Calculated properties

the gas-phase dissociative electron attachment e⁻ + Ga(OH)(Me-amd)2 → Ga(OH)(Me-amd)⁻ + Me-amd, Me-amd: N,N'-dimethylacetamidinato; ωB97M-V//ωB97X-D3(BJ) (remark: not checked against measurements); thermodynamic threshold energy at 0 K 2.36 eV
gas-phase dissociative electron attachment e⁻ + VCl3(OtBu) → VCl2(OtBu) + Cl⁻; PBE0-D3(BJ)//ωB97X-D3(BJ) (remark: not checked against measurements); thermodynamic threshold energy at 0 K -0.40 eV
gas-phase dissociative ionization e⁻ + SnCl3(OMe) → SnCl3 + OCH3⁺ (rearranged) + 2 e⁻; CCSD(T)//ωB97X-D3(BJ) (remark: not checked against measurements); thermodynamic threshold energy at 0 K 10.36 eV
the gas-phase ion-pair formation e⁻ + Zr(NMe2)(OH) → Zr(OH)⁻ + NMe2⁺ (rearranged) + e⁻; CCSD(T)//ωB97X-D3(BJ) (remark: not checked against measurements; a ground state's spin is unsure); thermodynamic threshold energy at 0 K 9.03 eV